At the r2SCAN meta-GGA level, La$_{5}$AuAl$_{19}$ [No. 107] shows an Al 3p orbital occupancy per atom of 2.1 and an aluminum 3p band centre (filled states only, Fermi level at zero) of -3.44 eV.
According to r2SCAN meta-GGA, ordered Ba$_{0.25}$Sr$_{0.75}$Ag [No. 6] has a Ba 5d projected DOS at the Fermi level (states/eV per Ba atom) of 0.87, a Sr 4d projected DOS at the Fermi level (states/eV per Sr atom) of 0.60 and an Ag 4d projected DOS at the Fermi level (states/eV per Ag atom) of 0.025.
At the r2SCAN+rVV10 shifted to the HSE06 gap level, Cs$_{6}$OS$_{2}$ [No. 14] shows a long-wavelength refractive index of 2.00, an ε$_{∞}$ of 4.00, a refractive index at a wavelength of 589 nm of 2.11, a long-wavelength refractive-index anisotropy of 0.013, a 589 nm birefringence of 0.020 and an Abbe's number of 12.
According to r2SCAN meta-GGA, ZrNb$_{3}$C$_{4}$ [No. 166] has a Zr 4d projected DOS at the Fermi level (states/eV per Zr atom) of 0.24, a Nb 4d projected DOS at the Fermi level (states/eV per Nb atom) of 0.55 and a C 2p projected DOS at the Fermi level (states/eV per C atom) of 0.17.
At the r2SCAN meta-GGA level, CaAgGe$_{2}$ [No. 62] shows an average imaginary part of the interband relative permittivity (800–2500 nm) of 18.
According to r2SCAN meta-GGA, calcium copper ruthenate (CaCu$_{3}$Ru$_{4}$O$_{12}$) [No. 204] has a logarithmic volume derivative of the magnetic moment of 0.85 and a bulk modulus B of 237 GPa.
According to r2SCAN meta-GGA, Y$_{3}$Mg$_{3}$PtCuAu [No. 174] has an Y 4d projected DOS at the Fermi level (states/eV per Y atom) of 1.21, a Pt 5d projected DOS at the Fermi level (states/eV per Pt atom) of 0.14, a Cu 3d projected DOS at the Fermi level (states/eV per Cu atom) of 0.079 and an Au 5d projected DOS at the Fermi level (states/eV per Au atom) of 0.069.
According to r2SCAN meta-GGA, YZn$_{3}$Ga$_{2}$ [No. 12] has a V/N of 17.6 Å3/atom.